With r²SCAN, we obtain for monoclinic MgSnO2 in P21/m, No. 11 (remark: doubtful: it includes the strain energy of another functional's geometry) a formation energy per atom of -2.0 eV/atom. With PET-MAD-S 1.6 (machine-learned potential), we obtain for L10 PdPt a formation energy per atom of 0.0 eV/atom. With PBEsol+D3, we obtain for a sheet of CuSnO2 in P4mm (1 layer) (remark: doubtful: it includes the strain energy of another functional's geometry) a formation energy per atom of -0.7 eV/atom. With r²SCAN, we obtain for trigonal Al6As5P in P31m, No. 157 (remark: doubtful: it includes the strain energy of another functional's geometry) a formation energy per atom of -0.6 eV/atom. With r²SCAN, we obtain for tetragonal RuRhAl2 in P4/mmm, No. 123 (remark: doubtful: it includes the strain energy of another functional's geometry) a formation energy per atom of -1.0 eV/atom. With PBEsol+D3(BJ), we obtain for monoclinic In2AlP3 in Cc, No. 9 (remark: doubtful: it includes the strain energy of another functional's geometry) a formation energy per atom of -0.3 eV/atom. Calculations on a 2D sheet of CdTiBr5Cl with PET-OMat-S (machine-learned potential) yield a formation energy per atom of -1.3 eV/atom. Calculations on rhombohedral BiSbSeTe2 in R3m, No. 160 with PET-OMAD-S+D3(BJ) (machine-learned potential) yield a formation energy per atom of -0.2 eV/atom. With r2SCAN+D3(BJ)+SOC, we obtain for β-Sn3N4 in P63/m, No. 176 (remark: doubtful: it includes the strain energy of another functional's geometry) a formation energy per atom of 0.2 eV/atom. With r²SCAN, we obtain for tetragonal TiNbN2 in I41/amd, No. 141 a formation energy per atom of -1.6 eV/atom. Calculations on AuCu3-type MgPd3 with PBEsol yield a formation energy per atom of -0.5 eV/atom. With PET-OMat-S (machine-learned potential), we obtain for WC-type MoN a formation energy per atom of -0.4 eV/atom. Experiment gives MoN (phase not stated) a formation enthalpy of -70 kJ/mol. Calculations on tetragonal Cu2TlTe2 in I4/mmm, No. 139 with PBE (remark: doubtful: it includes the strain energy of another functional's geometry) yield a formation energy per atom of -0.1 eV/atom. In the lab, it shows a formation enthalpy of -94.3 kJ/mol, or -0.195 eV/atom (298 K, EMF). Calculations on triclinic Na4ZrSnSe6 in P1, No. 1 with MACE-MPA-0 (machine-learned potential) yield a formation energy per atom of -1.0 eV/atom. Calculations on Hf2ZrSnO8 in I-42m with revPBE (remark: doubtful: it includes the strain energy of another functional's geometry) yield a formation energy per atom of -2.8 eV/atom. Calculations on alpha-CdSO4 in Pmn21, No. 31 with r2SCAN+D3(BJ) (remark: doubtful: it includes the strain energy of another functional's geometry) yield a formation energy per atom of -1.6 eV/atom. In experiments on CdSO4 (Pmn21), the formation enthalpy is -933.4 kJ/mol (single crystal, 298 K).